Computed values

amorphous InGaZnO4, O atom (bonded to 2 In and 1 Ga at 1.86 to 2.20 Å), defect-free, quenched sample 8 | HSE06 on r2SCAN geometries (remark: such values missed their lab check; a learned potential made the glass) | ¹⁷O NMR quadrupolar coupling parameter C_Q 5.07 MHz